Calculations on perovskite BaZrO3 with 1 Ca substituting for Zr and 1 O vacancy per 8 formula units (lowest in energy of the configurations tested, no applied stress, space group Pm, referred to pseudocubic axes a ≤ b ≤ c) with PBEsol on r2SCAN+rVV10 geometries (remark: not checked against measurements) yield a site-averaged aa component of the Ba Born effective charge tensor of 2.80 e, a ⟨Z*bb⟩ of Ba of 2.65 e, an average c-axis Born charge of barium of 2.71 e, a site-averaged aa component of the Zr Born effective charge tensor of 5.60 e, a ⟨Z*bb⟩ of Zr of 5.79 e and an average c-axis Born charge of zirconium of 5.79 e. Calculations on perovskite BaZrO3 with 2 Ga substituting for Zr and 1 O vacancy per 8 formula units (minimum-energy configuration among those tried, full stress relaxation, space group 38, pseudocubic axes a ≤ b ≤ c) with PBEsol on r2SCAN+rVV10 geometries (remark: not checked against measurements; its symmetry isn't settled) yield a site-averaged aa component of the Ba Born effective charge tensor of 2.68 e, a ⟨Z*bb⟩ of Ba of 2.68 e, an average c-axis Born charge of barium of 2.85 e, a site-averaged aa component of the Zr Born effective charge tensor of 5.96 e, a ⟨Z*bb⟩ of Zr of 5.96 e and an average c-axis Born charge of zirconium of 6.03 e.